Simulation summary

Calculations on GaNbCo2 in Fm-3m, #225 with r²SCAN+rVV10 yield a ΔHf of -0.4 eV per atom.
With r²SCAN+rVV10, we obtain for In2Te2S in Imm2 an elastic shear modulus of 14 GPa and a Young's modulus E of 36 GPa.
With r2SCAN, we obtain for the CoFeB (103) surface in Fmmm, #69 a work function of 4.7 eV.
With HSE06, we obtain for wurtzite-stannite MgCu2SiSe4 a theoretical direct band gap of 2.11 eV, a ρ of 4.61 g/cm^3 and an E_hull (compound itself excluded from the hull) of -16 meV atom⁻¹. Measurements on it find a density of 4.676 g/cm³ (orthorhombic, single crystal, calculated from X-ray cell).
Calculations on MnMg2F6 in P42/mnm, #136 with r²SCAN+U yield a theoretical direct band gap of 4.60 eV.
Calculations on chalcopyrite magnesium germanium phosphide with an optimally tuned hybrid with spin-orbit coupling yield a theoretical Eg of 2.2 eV. Experimentally, MgGeP2 (sphalerite, F-43m) has a band gap of 2.0 eV.
Calculations on BeLiAs in P4/nmm, #129 with r2SCAN yield an elastic shear modulus of 38 GPa and a Young's modulus E of 92 GPa.
Calculations on Cu3SiO4 in I-42m, #121 with a test of r²SCAN+U's magnetic order (no splitting calculated) (remark: not an altermagnet) yield an average altermagnetic spin splitting (HSE06) of 0.000 eV.
Calculations on Mn2TaB4 in Immm, #71 with r2SCAN yield a ΔHf of -0.6 eV per atom.
With r2SCAN, we obtain for VCdNaO4 in Cmcm, #63 a ΔHf of -2.2 eV per atom.
Calculations on spinel CdIn2O4 in Fd-3m with r²SCAN+rVV10 yield a ΔHf of -1.7 eV per atom.
Calculations on ZnCo4Si3 in R3, #146 with r2SCAN yield an average volume per atom of 11 Å3/atom.
With r²SCAN+rVV10, we obtain for CaNi2Al in Pmma an average volume per atom of 17 Å3/atom.
Calculations on the tribarium silicate (112) surface in I4/mcm, #140 with r2SCAN yield a VBM depth below vacuum of 2.5 eV.
With r²SCANh, we obtain for VMo2O6 in P42/mnm a magnetization M of 0.3 μB per atom.
Calculations on the (001) surface of Sc4NiAu3 in P4/mmm (no spin) with r2SCAN yield a surface energy γ of 1.5 J/m².